Simulation summary

Within LDA, the (100) facet of potassium tin telluride K2Sn3Te5 (C2/m) (20.4 Å thick film) (remark: doubtful: it includes the strain energy of another functional's geometry) is found to have a surface energy per unit area of 0.2 J/m^2.

A Sb-for-Se substitution (Sb(Se)) in IrPS3Se (P-1) (substitution level 1/6) was studied in HSE06+D3(BJ), where its ΔE_sub equals 1.6 eV.

Within EAM (force field), MgPt4Pd4 intermetallic (I4/mmm) is found to have a lowest optical-branch frequency at the BZ center (negative for an imaginary mode) of 71.46 cm-1.

In3Se2S (C2/m) was studied in DD-r2SCANH, where its calculated largest eigenvalue gap in the neighborhood of the Fermi level equals 1.975 eV and its calculated energy gap between occupied and unoccupied states equals 1.975 eV.

Neutral Au on the Pd site (Au(Pd)) (site 2 of 2) in Pd3Au intermetallic (I4/mmm) (32-atom cell, Au-rich growth conditions) was studied in HSE (remark: doubtful: it includes the strain energy of another functional's geometry), where its defect formation enthalpy ΔHf equals -0.3 eV.

The (110) facet of Nb3Au intermetallic (P4/mmm) (11.9 Å thick film) was studied in HISS, where its DOS within ~0.2 eV of EF equals 0.639 states/eV per atom.

Within GGA-PBEsol, the iridium nickel silicide IrNiSi (P4/nmm) (remark: without LO-TO splitting) is found to have a highest phonon wavenumber at q = 0 (without LO–TO splitting) of 452 cm-1.

The (10-10) facet of Y3Ni2AuIn3 intermetallic (P-62m) (13.0 Å thick film) was studied in HSE, where its vacuum work function equals 3.5 eV.

Within PET-OMat-S (machine-learned potential), CdZn3S2Se2 (Amm2) is found to have a G_VRH of 25.45 GPa, a Young's modulus (Voigt–Reuss–Hill average) of 66.47 GPa and a polycrystalline Poisson's ratio ν (Hill average) of 0.306.

neptunium antimonide (Fm-3m) was studied in MS-PBEl, where its magnetic moment equals 2.0 Bohr magnetons per atom.

Within HSE, a C-for-N substitution (C(N)) (site 2 of 2) in Ga7N2P3As2 (P1) (substitution level 1/4) (remark: doubtful) is found to have a ΔE_sub of 1.9 eV.

Within GGA-PBEsol, a (100) film of CaAuZn3 (about 8 Å thick, with Pt for the outermost Au) is found to have an average distance from each atom to its closest neighbor of 2.614 angstrom, a height difference Δz between the highest and lowest atoms of 6.492 angstrom and a nearest-neighbor distance between a substituted site and the rest of the film of 2.494 angstrom.

Within PBEsol+D3, a C-for-N substitution (C(N)) in ordered Ca2NCl0.5I0.5 (R-3m) (substitution level 1/8) is found to have a total spin moment per cell of 1 Bohr magnetons and a largest on-site spin moment of 0.689 Bohr magnetons.

Neutral Ag on the Au site (Ag(Au)) (10-fold site) in Au7Ag2In2 intermetallic (C2/m) (33-atom cell, chemical potentials of the pure elements) was studied in HSE (remark: doubtful: it includes the strain energy of another functional's geometry), where its defect formation enthalpy ΔHf equals 0.2 eV.

Within GGA-PBEsol, the lead strontium hafnium sulfide PbSrHfS4 (Cmmm) is found to have a ΔEf of -1.4 eV per atom.

Within v2-sregTM, the (110) facet of Ti2TaIr intermetallic (P4/mmm) (6.5 Å thick film) is found to have a DOS within ~0.2 eV of EF of 1.149 states/eV per atom.

Within GGA-PBEsol, the (110) surface of Ni8Cu (I4/mmm) (20.8 Å film) is found to have a surface energy per unit area of 2.7 J/m^2.

Within PBEsol+DMFT, a neutral Co vacancy in Cr2CoB2 (P4/mbm) (40-atom cell) is found to have a largest paramagnetic-state d-shell local moment at long times of 0.556 Bohr magnetons and a largest instantaneous d-shell magnetic moment of 2.002 Bohr magnetons.

The (100) surface of Sr4Sb2O (I4mm) (4.9 Å film) was studied in SCAN+rVV10, where its CBM depth below vacuum equals 1.7 eV.

Cs2GeCl4Br2 (I4/mmm) was studied in GGA-PBEsol, where its static dielectric constant κ equals 6.

lanthanum lutetium oxide (Pnma) was studied in r²SCAN, where its median optical transition energy equals 9.014 eV.

The (100) facet of MgAg2SiS4 (I-42m) (13.7 Å thick film) was studied in r²SCAN, where its surface energy per unit area equals 0.8 J/m^2.

Zr4CuC2N (R-3m) was studied in r²SCAN, where its lattice parameter a equals 3.318 angstrom and its c lattice constant equals 35.75 angstrom.

Mg substituting for Mn in MnAl (Pm-3m) (1 in 16) was studied in PBEsol+DMFT, where its largest paramagnetic-state d-shell local moment at long times equals 2.684 Bohr magnetons and its largest instantaneous d-shell magnetic moment equals 3.035 Bohr magnetons.